DFT results

silicon (110), monolayer hydrogen-terminated (one H per top Si atom), after 7.2 H per nm² are replaced by chlorine, removal of one surface atom as SiCl(g), simulation cell with a 1.25 nm² cross-section parallel to the surface by HSE06//r2SCAN+rVV10 (remark: not checked against measurements; an upper bound) -> energy cost of removal at the easiest site found, with any ligands abstracted from the surface 4.91 eV